DFT results

We ran GGA-PBEsol on a neutral Fe-on-Ga antisite (next to 4 Fe and 8 Rh) in FeRh4AuGa2 (P4/mmm) (32-atom cell) and found that its mean outward NN displacement Δr around the defect is -0.009 Å and its largest displacement of a host atom is 0.013 Å.

When UO2F2 (#166) is calculated with HISS, the computed E_g is 6.42 eV.

When TaNb3As4Se4 (C2) is calculated with r²SCAN, the mean Ta–neighbor distance (9 nearest neighbors) is 2.745 Å and the mean Nb–neighbor distance (9 nearest neighbors) is 2.753 Å.

When the (001) MgTi4N5 surface (#71) (film thickness 7.5 Å) is calculated with HSE, the computed E_g is 0.00 eV.